Formula; Symmetry; Case; Method; Computed band gap [eV]
Cs2RbKCd4P4; C2/m, monoclinic; ε_biax = +2% in the (010) plane; HSE06; 0.84
Nb6CuAsP; P-6; -; PBEsol+DMFT; 0.00
Y-Cr-Pt compound YCrPt6; P4/mmm, tetragonal; -; N12; 0.00
Li2AgAsSeS3; Cm, monoclinic; ε_biax = -1.2% in the (100) plane; TASK; 2.02
La-Au-Li compound LaAu2Li2; I4/mmm, tetragonal; ε_biax = -0.8% in the (001) plane; WC; 0.00
BaSrScNbO6; R3, rhombohedral; -; r²SCAN; 3.37
La4AsTe7; P-4m2, tetragonal; -; PBEsol; 0.00
Pb2ZnSSe2; Cmc21, orthorhombic; -; r²SCAN; 1.52